DFT results

Q: What does HSE06 give for the N–F complex (N_O–F_O) in beta-Ga2O3 [C2/m] (charge +1, spin 1/2, on the O site with 3 Ga at a mean 1.91 Å and the O site with 3 Ga at a mean 1.87 Å, about C1 symmetry, nucleus: Ga with 3 O at 1.83 to 1.86 Å and 1 N at 1.89 Å, 1.89 Å from the atom with the most spin)?
A: The e²qQ/h for ⁶⁹Ga is 14.6 MHz, the quadrupole asymmetry parameter is 0.28, the Voronoi spin population of the atom is -0.001 electrons, the s-orbital spin population in the atom's PAW sphere is -0.007 electrons, the p-projected spin magnetization within the atom's PAW sphere is -0.010 electrons and the d-orbital spin population in the atom's PAW sphere is 0.009 electrons.

Q: What does r2SCAN on HSE06 geometries give for As on N's site in wurtzite GaN [P63mc] (charge +1, spin 1/2, about C1 symmetry, nucleus: Ga with 4 N at 1.96 to 1.97 Å, 3.27 Å from the atom with the most spin) (remark: the sign means little, as η is near 1)?
A: The e²qQ/h for ⁶⁹Ga is -3.73 MHz.